DFT results

| compound | system | theory | remark | result |
|---|---|---|---|---|
| methylated amorphous SiO₂ with 2.8 × 10¹⁴ Si-CH₃/cm² and 1.4 × 10¹⁴ OH/cm² (SiOCH model) | bis(2,4-dimethylpentadienyl)ruthenium adsorbed, A = 1.45 nm² per cell | transition-state theory on r²SCAN+rVV10 | not checked against measurements; one patch of a glass that a learned potential made; the slab may have a lower form | Arrhenius parameter E_a of molecular desorption at 250 °C 0.80 eV; log10 of the attempt frequency for molecular desorption in s⁻¹ at 250 °C 18.1; lg(k_des/s⁻¹), molecular desorption, T = 150 °C 8.6; lg(k_des/s⁻¹), molecular desorption, T = 250 °C 10.4; lg(k_des/s⁻¹), molecular desorption, T = 350 °C 11.6; lg(k_des/s⁻¹), molecular desorption, T = 450 °C 12.5 |
| amorphous Al₂O₃ with 7.2×10¹⁴ OH/cm² | HfCl4 adsorbed on a full inhibitor layer of butylphosphonic acid (bound by BuPO3H2 + OH* → PC4H10O3* + H2O; 5.4 per nm²), less one molecule per cell,, A = 1.11 nm² per cell | transition-state theory on HSE06-D3(BJ)//r²SCAN+rVV10 | not checked against measurements; it binds more strongly between the inhibitors; one patch of a glass that a learned potential made; rates may be too high at low temperature; the reference layer relaxed to a lower form; the slab has a lower form; with estimated vibrations | Arrhenius parameter E_a of molecular desorption at 250 °C 0.86 eV; lg(k_des/s⁻¹), molecular desorption, T = 150 °C 7.3; lg(k_des/s⁻¹), molecular desorption, T = 250 °C 9.3; lg(k_des/s⁻¹), molecular desorption, T = 350 °C 10.6 |